| Compound | Space group | System | Theory | Remark | Result |
|---|---|---|---|---|---|
| chalcopyrite magnesium germanium diarsenide | - | under an applied pressure of 3 GPa | HSE06 hybrid DFT | without LO-TO splitting | top optical phonon 314 cm⁻¹ |
| HgMg5O6 | P-6m2 | - | HSE06 hybrid DFT | - | volume 12 Å³ per atom |
| CoPd7 | I4/mmm | - | r2SCAN meta-GGA | without LO-TO splitting | top optical phonon 220 cm⁻¹ |
| Ta3NbRh4In2 | Amm2 | +0.8% biaxial strain in the (010) plane | r2SCAN meta-GGA | - | lattice constant a 4.489 Å; lattice constant b 4.421 Å; lattice constant c 17.18 Å; density 12.44 g/cm³; mean distance to the nearest neighbour 2.707 Å; shortest distance from Nb to its first shell of neighbours 2.671 Å |
| CaF2-type cobalt disilicide | - | +2% isotropic strain within the (110) plane | SCAN+rVV10 | - | density of states within about 0.2 eV of the Fermi level 0.334 states/eV per atom; mean Fermi velocity 7.578 10⁵ m/s; energy relative to the unstrained cell 8.640 meV/atom; mean in-plane stress, positive in tension 5.001 GPa |
| IrNi3Rh5 | P31m | constrained to the Co5IrNi3 lattice | r2SCAN meta-GGA | - | mean distance to the nearest neighbour 2.460 Å; mean distance from the Rh site to its 12 nearest neighbours 2.522 Å |
| In4Ni | Pm-3m | - | DFT (PBEsol) | - | volume 24 Å³ per atom |
| Al4BiInSb4 | Cm | - | PET-MAD-S 1.6+D3(BJ) (machine-learned potential) | - | energy of formation -0.2 eV per atom |
| AlAs3In3P | Pmm2 | - | r2SCAN meta-GGA | - | volume 26 Å³ per atom |
| GaHf3Rh6Zn2 | Immm | - | HSE06 hybrid DFT | - | density of states within about 0.4 eV of the Fermi level 0.331 states/eV per atom; energy of mixing from HfRh2Zn and HfRh2Ga in the Fm-3m structure -5.612 meV/atom |
| inverse spinel Mg2SnO4 | Imma | - | sX-LDA | doubtful: it includes the strain energy of another functional's geometry | energy relative to the Fd-3m structure -23.46 meV/atom |
| CrHf2N2Zr | Amm2 | - | HISS | - | net moment 0.4 μB per atom |
| Zr2ZnN | R-3m | - | HSE06 hybrid DFT | - | bulk modulus 133 GPa |
| C2InPdTi4 | P-6m2 | - | r2SCAN meta-GGA | - | resistivity at 300 K 61 μΩ cm |
| Cd2Rb2SnTe4 | C2/m | - | DFT (PBEsol) | - | hole mass (harmonic mean over directions) 0.658 m_e; shear modulus (Hill average) 11.83 GPa; Young's modulus (Hill average) 29.91 GPa; Poisson's ratio (Hill average) 0.265; longitudinal speed of sound in a polycrystal 2.621 km/s |
| InSnTi6 | P-6m2 | - | MS2 | - | density of states within about 0.2 eV of the Fermi level 0.829 states/eV per atom |